At the transition-state theory on RPBE with r²SCAN+rVV10's prefactor level, a single W adatom on Cu(110) under 3% of biaxial compression (remark: not checked against measurements; the adatom is metastable, as it's lower once it enters or rearranges the surface; the adatom is partly embedded, or the surface buckles under it; the prefactor is assumed, and may be tenfold off; only a scale, as the barrier is under 3 kT) shows an atomic exchange rate per path, adatom with surface atom, at 400 °C of 3.8e+11 s⁻¹.
According to transition-state theory on RPBE with r²SCAN+rVV10's prefactor, a single Mo adatom on the Al(111) surface whose outermost layer is one-quarter Pd (remark: not checked against measurements; the adatom is partly embedded, or the surface buckles under it; functionals disagree on its spin; the added element's arrangement is assumed; the prefactor is assumed, and may be tenfold off; only a scale, as the barrier is under 3 kT) has an atomic exchange rate per path, adatom with surface atom, at 25 °C of 5.2e+11 s⁻¹, an atomic exchange rate per path, adatom with surface atom, at 100 °C of 8.2e+11 s⁻¹, an atomic exchange rate per path, adatom with surface atom, at 250 °C of 1.4e+12 s⁻¹ and an atomic exchange rate per path, adatom with surface atom, at 400 °C of 1.9e+12 s⁻¹.
According to transition-state theory on RPBE with r²SCAN+rVV10's prefactor, a single Co adatom on Mg(0001) (remark: the same calculation in r2SCAN+rVV10 missed its lab check on barriers; may be too low, as the atom has already sunk at this saddle; the prefactor is assumed, and may be tenfold off) has an atomic exchange rate per path, adatom with surface atom, at 25 °C of 320000 s⁻¹, an atomic exchange rate per path, adatom with surface atom, at 100 °C of 7.6e+06 s⁻¹, an atomic exchange rate per path, adatom with surface atom, at 250 °C of 2.8e+08 s⁻¹ and an atomic exchange rate per path, adatom with surface atom, at 400 °C of 2.1e+09 s⁻¹.
According to transition-state theory on PBEsol with r²SCAN+rVV10's prefactor, a single Ag adatom on Au(100) (remark: the same calculation in r2SCAN+rVV10 missed its lab check on barriers; the prefactor is assumed, and may be tenfold off) has an atomic exchange rate per path, adatom with surface atom, at 25 °C of 14000 s⁻¹, an atomic exchange rate per path, adatom with surface atom, at 100 °C of 650000 s⁻¹, an atomic exchange rate per path, adatom with surface atom, at 250 °C of 5.1e+07 s⁻¹ and an atomic exchange rate per path, adatom with surface atom, at 400 °C of 5.8e+08 s⁻¹.